Crystal & Symmetry & Case & Theory & Remark & Result \\
\hline
α-Al$_{2}$O$_{3}$ & - & Rh$_{\mathrm{Al}}$, charge -2, spin 1, about C3 symmetry, nucleus: O with 4 Al at 1.84 to 2.00 Å, 4.83 Å from the atom with the most spin, mean of 3 alike & hybrid DFT (HSE06) & - & ¹⁷O HFC principal value A$_{ii}$ (lowest in magnitude) -1.04 MHz; principal component of A(¹⁷O) with the second-largest magnitude -1.06 MHz; principal component of A(¹⁷O) with the largest absolute value -1.93 MHz; core-polarisation term of the isotropic ¹⁷O HFCC 0.14 MHz \\
low-cristobalite SiO$_{2}$ (101) facet terminated by single silanols at 4.9/nm² & - & C atom (in a molecule with no bond to the surface; bonded to 3 H and C) of intact adsorbed (1,3-cyclohexadiene)(methylcyclopentadienyl)iridium, coverage 0.61 per nm² & r²SCAN ΔSCF on r²SCAN+rVV10 geometries & its lab check passed, but had no case like this & C 1s binding energy (referenced to the vacuum level of the adsorbate-free surface, calibrated to one measured line) 290.32 eV \\
elementary step TaBr$_{5}$* → TaBr$_{4}$* + Br* on the Al-terminated (110) surface of Al$_{3}$Ta at a preadsorbed Al coverage of 17.2 nm⁻² & - & 1.4 nm² cell & harmonic transition-state theory on r²SCAN+rVV10//rev-vdW-DF2 & the same calculation in rev-vdW-DF2 missed its lab check on clean surfaces' barriers; the saddle has no imaginary mode on a rigid slab; may be too fast, as any rise to the separated fragments isn't counted & log10 of the forward rate coefficient in s⁻¹ at 200 °C 12.4; log10 of the forward rate coefficient in s⁻¹ at 300 °C 12.3; log10 of the forward rate coefficient in s⁻¹ at 400 °C 12.2; log10 of the reactive uptake coefficient per gas-surface collision at T = 300 °C 0.0 \\
GaAs & - & V$_{\mathrm{As}}$–N$_{\mathrm{As}}$ center, net spin 0 μB at charge +1 and 1 μB at charge 0 & hybrid DFT (HSE06) & one charge is never the lowest (negative U) & generalized coordinate change ΔQ, charge states +1/0 4.90 amu^½ Å; maximum displacement of any atom between the q = +1 and q = 0 geometries 0.53 Å \\
antipolar orthorhombic (Pbca) Hf$_{0.5}$Zr$_{0.5}$O$_{2}$ doped with 12.5 cat.% La, charge-compensated by oxygen vacancies on 3.12% of the O sites & - & clamped to the polar phase's (001) plane at 0% biaxial strain, in its own lowest orientation, one quasi-random Hf14Zr14La4O62 cell & HSE06 on r²SCAN+rVV10 geometries & not checked against measurements & computed energy gap (counting any defect levels) 5.31 eV \\
bare Ir(111) following oxygen adsorption, 1.3 × 10¹⁴ cm⁻² O added & - & reaction H2O(g) → O(surface) + H2(g), 0.76 nm² cell & rev-vdW-DF2//r²SCAN+rVV10 & r2SCAN+rVV10 missed its lab check & avg. reaction energy, zero to current coverage 0.49 eV \\
amorphous In-Ga-Zn oxide (In:Ga:Zn = 1:2:1) & - & O atom (bonded to 2 Ga and 1 Zn at 1.84 to 2.14 Å), defect-free, quenched sample 6 & HSE06 on r²SCAN geometries & such values missed their lab check; a learned potential made the glass; the sign means little, as η is near 1 & ¹⁷O QCC (C_Q) -4.76 MHz \\
amorphous Ga$_{2}$O$_{3}$ & - & defect-free, quenched sample 5 & r²SCAN ΔSCF & such values missed their lab check; a learned potential made the glass & change in the average O 1s − Ga 2p binding energy difference relative to crystalline β-Ga$_{2}$O$_{3}$ -0.06 eV \\
amorphous oxide with a metal composition of In:Ga:Zn = 2:1:3 & - & 36 Zn atoms, defect-free, quenched sample 5 & DFT (r2SCAN) & not checked against measurements; a learned potential made the glass & rms deviation of per-atom initial-state Zn 1s shifts from their mean 0.31 eV; most negative Zn 1s core-level binding-energy shift from the average (initial-state approximation) -0.55 eV; highest Zn 1s binding energy shift from the atoms' average in the initial-state approximation 1.00 eV \\
reaction chd* → cyclo[CH2CHCHCHCHCH]* + H* on Ru(0001) precovered with 3.1 Me-amd per nm² & - & 1.59 nm² cell, Me-amd: N,N'-dimethylacetamidinate, chd: 1,3-cyclohexadiene & r²SCAN+rVV10//rev-vdW-DF2 & the same calculation in rev-vdW-DF2 missed its lab check on clean surfaces' barriers & activation energy (E$_{a}$) relative to the adsorbed reactant state 0.18 eV \\
uncoated rutile-phase TiO$_{2}$(110) & - & ordered monolayer of the phosphonic acid C7H9O3P (R-PO(OH)2 → RPO3H* + H*, R = benzyl, H* on a surface anion), 3.49 molecules per nm², 2 per cell & BEEF-vdW on rev-vdW-DF2 geometries & this kind of calculation missed its lab check; sensitive to the slab's thickness; such changes were mostly too negative; protons moved, so the layer isn't quite the equation's product & work function shift relative to the uncoated surface, from the vacuum potential step in the absence of band bending -1.44 eV \\
ceria (CeO$_{2}$) & - & V$_{\mathrm{O}}$–Sc$_{\mathrm{Ce}}$ center, charge +1, atom: O with 1 Sc at 2.25 Å and 3 Ce at 2.26 to 2.50 Å, 2.3 Å from the defect & HSE06 ΔSCF on r²SCAN geometries & such values missed their lab check & change in oxygen 1s binding energy from its perfect-crystal value -0.09 eV \\
the aqueous cleavage of the Si-Si bond of SiH2(SiH3)-SiH3 (a cluster model of silicon) by water & - & 6 further explicit waters, in pure water, direct path with no adduct & LC-ωPBE-D3(BJ)/SMD//B3LYP-D4 & this method missed its lab check & G(reactant complex) − G(separated reactants) at 25 °C 18.8 kJ mol⁻¹; G(TS1) − G(separated reactants), Si-O forms, Si-Si breaks, 2 H transfers, 25 °C 125.4 kJ mol⁻¹; ΔG of the intermediate vs. separated reactants (bond broken, new group bound to the center, 25 °C) 124.7 kJ mol⁻¹; product-complex free energy at 25 °C, referenced to the free reactants -32.0 kJ mol⁻¹ \\
amorphous InGaZnO4 of low density (4.75 g/cm³) & - & Ga atom (with a share of the trapped electrons; neighbours O at 1.85, 1.97, 2.06 and 2.27 Å; nearest metal Zn at 2.74 Å; 1.43 Å from the defect) at an O vacancy (charge 0; the missing O was bonded to 2 In and 1 Ga; nearest metals Ga at 1.4 Å, In at 2.0 Å, In at 2.0 Å, Ga at 3.1 Å and Zn at 3.1 Å) & HSE06 ΔSCF on r²SCAN geometries & not checked against measurements; a learned potential made the glass & Ga 2p core-level shift (CLS) from the mean Ga binding energy in the pristine film -0.85 eV \\
MoN & Pnma & F migration by the interstitial mechanism, at the highest saddle for diffusion along [010], F next to 2 Mo and 2 N & DFT (r2SCAN) & - & nearest F–Mo separation 1.90 Å; nearest F–N separation 2.07 Å; separation of the fluorine atom from the closest ideal F-neighboring nitrogen lattice site 1.55 Å; F jump distance 1.80 Å \\
HfS$_{2}$:As (space group P-3m1) with As substituting 5.56% of S, [As_S] = 1.7×10²¹ cm⁻³ & - & bulk layered crystal, periodic array of neutral dopants, at the undoped r2SCAN+rVV10 lattice, no spin-orbit coupling & HSE06 on r²SCAN+rVV10 geometries & not checked against measurements & spin magnetic moment per dopant atom 1 μB; μ(As) 0.29 μB; magnetic moment μ$_{NN}$ on the neighbors of As 0.08 μB \\
CuCl(110) & - & reaction Cu(N2H4)* + Cl* → Cu vacancy + CuCl(N2H4)(g) at a top Cu atom (originally bonded to 3 Cl), 1.60 nm² cell & HSE06-D3(BJ)//r²SCAN+rVV10 & not checked against measurements; the whole slab distorted, so it may not be the real surface & energy cost of releasing the etch product from the surface into the gas phase 2.03 eV \\
single Na adatom on the Au(111) surface & - & - & transition-state theory on r²SCAN+rVV10 & this method missed its lab check on barriers; only a scale, as the barrier is under 3 kT & hop frequency per pathway in the easiest direction at 25 °C 5.9e+11 s⁻¹; hop frequency per pathway in the easiest direction at 100 °C 7.1e+11 s⁻¹; hop frequency per pathway in the easiest direction at 250 °C 8.7e+11 s⁻¹; hop frequency per pathway in the easiest direction at 400 °C 9.7e+11 s⁻¹ \\
Si(100)-(2×1) with a monolayer of hydrogen (one H on every dimerized Si) & - & reaction Si-H* + SiH2(NEt2)2 → Si-NEt2* + SiH3(NEt2) (ligand's swap with surface hydrogen), 1.18 nm² cell & r²SCAN+rVV10 & crowded by its periodic images & out-of-plane dipole moment change per cell from the starting surface to the transition state (outward positive) 0.44 e Å; TS partial charge on the reacting H atom (Hirshfeld partitioning) -0.12 e; TS partial charge on the reacting N atom (Hirshfeld partitioning) -0.09 e \\
TiN (100) (bare starting surface, added chlorine coverage 16.8 nm⁻²) & - & recoil ejection of TiCl3 from the surface, kick along the outward normal to the group TiCl3 as a whole, which has 3 Ti-Cl bonds to the surface and whose Ti lies 1.69 Å below the highest atom, 0.71 nm² cell at 0 K & r²SCAN+rVV10 on r²SCAN geometries & not checked against measurements & neutral TiCl$_{3}$ removal energy at frozen geometry 3.38 eV \\
gaseous ScCl2(OtBu) & - & name: (tert-butoxo)dichloroscandium & PBE0-D3(BJ)//ωB97X-D3(BJ) & not checked against measurements & VIE 10.00 eV; adiabatic ionisation potential (AIP) 9.39 eV; EA_vert 1.01 eV; adiabatic electron affinity 1.23 eV; vertical detachment energy (VDE) of the anion 1.50 eV \\
amorphous oxide with a metal composition of In:Ga:Zn = 3:2:1 & - & O atom (bonded to 2 In and 2 Zn; 3.38 Å from the defect) at interstitial H (charge -1; as H on metal; nearest metals Ga at 1.6 Å, Ga at 2.9 Å, In at 3.0 Å, Zn at 3.5 Å and Ga at 3.5 Å) & HSE06 on r²SCAN geometries & such values missed their lab check; a learned potential made the glass; usually not the lowest form at this charge & ¹⁷O QCC (C_Q) 2.93 MHz \\
HfO$_{2}$($\bar{1}$11) (monoclinic, fluorinated surface, 18.3 F/nm²) & - & ligand transfer F* + CH3COOH → CH3COO* + HF, which hands CH3COO to a top Hf atom (originally bonded to 5 F and 3 O), 1.31 nm² cell & rev-vdW-DF2//r²SCAN+rVV10 & r2SCAN+rVV10 missed its lab check on barriers; a lower path may exist; other bonds change too; the saddle may be that of another motion; the starting site has a lower form; the surface is metastable, as it has a lower form & E$_{a}$ from the adsorbed state 1.72 eV; apparent activation barrier relative to the separated reactants 0.48 eV; reverse barrier height referenced to the adsorbed products 0.84 eV \\
amorphous In-Zn oxide (In:Zn = 1:5) & - & Zn atom (bonded to 3 O; to 4 O without the defect; 2.08 Å from the defect) at an O vacancy (charge 0; the missing O was bonded to 1 In and 3 Zn; nearest metals Zn at 1.7 Å, In at 1.8 Å, Zn at 2.1 Å, Zn at 2.2 Å and Zn at 3.2 Å) & LAK on r²SCAN geometries & such values missed their lab check; a learned potential made the glass; includes a lasting rearrangement of the glass; the sign means little, as η is near 1 & ⁶⁷Zn NQCC (C_Q) 20.7 MHz \\